DFT results

MgK2GeSe4, (100)-oriented film, around 12 Å in thickness, indices relative to the ordered structure's axes, outermost Se exchanged for Te; r2SCAN; calculated minimum direct band gap 1.964 eV
ordered Ge0.2Si0.8(001) (I41/amd, no. 141), H-terminated 13.7 Å slab; HSE06; calculated minimum direct band gap 1.525 eV